Calculated properties

- ordered In0.75Ga0.25P0.5Sb0.5 in R3m, #160, under biaxial strain of +1.2% in the (0001) plane: SevenNet-0 (machine-learned potential) lowest optical phonon at the zone centre (negative if imaginary) 30.67 cm⁻¹